Simulation summary

At the rVV10 level, C$_{16}$H$_{12}$N$_8$Se$_2$ (P$\bar{1}$) (external pressure of 1.5 GPa) shows a calculated bandgap of 1.8 eV.
According to r2SCAN+D4, C$_9$H$_3$BCl$_4$F$_2$N$_2$ (P$\bar{1}$) has a calculated bandgap of 1.5 eV.
At the vdW-DF-C09 level, Mo1 Nb1 Te4 (Amm2) (-1.6% [100] uniaxial strain) shows a calculated bandgap of 0.0 eV.
At the PBEsol level, Ba1 Mg5 Ni2 (Immm) shows a calculated bandgap of 0.0 eV.
According to DD-r2SCANH, Ba4 Li1 O12 Ta3 (Im$\bar{3}$m) has a calculated bandgap of 5.1 eV.
According to HSE06, Cu1 Ga1 U1 (P$\bar{6}$2m) (remark: doubtful: it relaxed to a cell whose proportions differ from the given one's by over 8%) has a calculated bandgap of 0.0 eV.
According to rSCAN, GaIn3N3As (P3m1) has a calculated bandgap of 0.0 eV.
At the PBEsol level, Nb2BiS6 (C2/m) (-0.5% biaxial strain in the (001) plane) shows a calculated bandgap of 0.0 eV.
At the GW (G₀W₀@PBE) level, O8 Si3 Ti1 (P2/m) shows a calculated bandgap of 3.3 eV.
At the MS0 level, CaTaN2 (I41/amd) shows a calculated bandgap of 0.0 eV.
At the PBEsol level, Cd5 S1 Se5 Zn1 (P3m1) (-3% biaxial (0001) strain at constant perpendicular cell length) shows a calculated bandgap of 0.5 eV.
At the TASK level, AgGaS2 (R-3m) (+2.25% shear strain between [11-20] and [1-100]) shows a calculated bandgap of 1.7 eV. Experimentally, unstrained AgGaS2 (I-42d) has a band gap of 2.64 eV (300 K, direct, absorption).
According to GW (G₀W₀@r2SCAN), C1 Cl1 N1 (Pmmn) (lattice parameters set to CBrN values) has a calculated bandgap of 9.9 eV.
According to HSE06, Ti2Ag2CoCuAl2 (P-4m2) (on the lattice of Ti2Rh2CoCuAl2) has a calculated bandgap of 0.0 eV.
According to HISS+SOC, Ga1 Pt3 Y4 (Pmm2) ((001)-plane biaxial strain: +2%) has a calculated bandgap of 0.0 eV.
At the WC level, Al1 Co1 Mn2 (F$\bar{4}$3m) shows a calculated bandgap of 0.0 eV.
At the HSE06+D3 level, S2 Se4 W3 (P3m1) (+0.5% [11$\bar{2}$0] uniaxial strain) shows a calculated bandgap of 1.2 eV.
According to DD-RSH-CAM, Ba1 K2 Mn1 O8 V2 (P$\bar{3}$m1) has a calculated bandgap of 6.8 eV.
At the HSE06 level, orthorhombic SrMoO$_3$ (+1.6% biaxial (001) strain at constant perpendicular cell length) shows a calculated bandgap of 0.0 eV.
At the HSE06 level, As2 Ga5 N2 P1 (R3m) shows a calculated bandgap of 0.0 eV.
At the DD-r2SCANH level, C9H3Cl2NO2S (C2/c) (at 3 GPa) shows a calculated bandgap of 4.8 eV.
At the PBEsol level, O4 S3 Y4 (Amm2) shows a calculated bandgap of 2.0 eV.
At the HSE03 level, As6 Ca4 Cu8 Ge1 Si1 (I$\bar{4}$2m) shows a calculated bandgap of 0.0 eV.
According to HSE06+D3, Br1 C1 N1 (Pmmn) ((010)-plane biaxial strain: -0.8%) has a calculated bandgap of 6.5 eV.
At the HSE06 level, Ag2 Cu1 Fe1 O8 P2 (P$\bar{4}$) (-1.5% [001] uniaxial strain) (remark: doubtful: it relaxed to a cell whose proportions differ from the given one's by over 8%) shows a calculated bandgap of 1.5 eV.
At the HSE06 level, Zn4TaNbO9 (P3c1) shows a calculated bandgap of 4.5 eV.
According to r²SCAN, Hg2 Mg2 S1 Se3 (P3m1) (lattice parameters set to Mg$_2$Cd$_2$SSe$_3$ values) has a calculated bandgap of 0.5 eV.
At the HSE06 level, Sn4GeTe5 (I4) shows a calculated bandgap of 0.7 eV.
At the PBEsol level, Ge5 S5 Se1 Sn1 (P3m1) ((10$\bar{1}$0)-plane biaxial strain: -4.5%) shows a calculated bandgap of 0.0 eV.
According to PBEsol, La1 O6 Pt1 Sb1 (P312) ((10$\bar{1}$0)-plane biaxial strain: -1.6%) has a calculated bandgap of 2.4 eV.
At the HSE06 level, AlB2-type ZrB2 (P6/mmm) (-1% uniaxial strain along [0001]) shows a calculated bandgap of 0.0 eV.
According to GLLB-SC, Ag1 Ga1 Te2 (I$\bar{4}$2d) has a calculated bandgap of 0.8 eV. In experiments on Ag1 Ga1 Te2 (I-42d), the band gap is 1.32 eV (chalcopyrite, 300 K).